4H-carborundum, (P_C–P_Si) defect complex, 4H polytype, charge +1, spin 1/2, on the hexagonal site of C and the quasi-cubic site of Si, about Cs symmetry, nucleus: C with 1 P at 1.79 Å and 3 Si at 1.90 to 1.93 Å, 1.79 Å from the atom with the most spin, mean of 2 alike
functional: HSE06 hybrid DFT
remark: this charge is never the stable one
principal ¹³C hyperfine coupling constant of smallest magnitude: 24.9 MHz
A(¹³C) principal value (second largest in magnitude): 25.2 MHz
¹³C hyperfine principal value Azz (largest in magnitude): 31.1 MHz
core spin-polarisation contribution to the ¹³C Fermi contact term: -0.32 MHz

C in Fd-3m, Mo on C's site, charge 0, spin 1, about Td symmetry, nucleus: C with 4 C at 1.50 to 1.56 Å, 2.59 Å from the atom with the most spin, mean of 12 alike
functional: HSE06 hybrid DFT
principal ¹³C hyperfine coupling constant of smallest magnitude: 19.1 MHz
A(¹³C) principal value (second largest in magnitude): 19.2 MHz
¹³C hyperfine principal value Azz (largest in magnitude): 24.1 MHz
core spin-polarisation contribution to the ¹³C Fermi contact term: -0.82 MHz

α-Al2O3 in R-3c, C on Al's site next to Zr on Al's site, charge +1, spin 1/2, about C3 symmetry, nucleus: C with 3 O at 1.39 Å, part of the defect and with the most spin
functional: HSE06 hybrid DFT
remark: this charge is never the stable one
principal ¹³C hyperfine coupling constant of smallest magnitude: 419 MHz
A(¹³C) principal value (second largest in magnitude): 419 MHz
¹³C hyperfine principal value Azz (largest in magnitude): 646 MHz
core spin-polarisation contribution to the ¹³C Fermi contact term: -79.1 MHz